Calculated properties

1. C11H8Cl2N2OS [P-1]: r2SCAN+rVV10 conduction-band effective mass 8.10 m0
2. Tl2AgGaF6 [Fm-3m]: r2SCAN conduction-band effective mass 0.61 m0
3. H5IO6 [P21/c]: r2SCAN+rVV10 conduction-band effective mass 0.67 m0
4. CeMoF6 [No. 149]: r2SCAN+U conduction-band effective mass 35.00 m0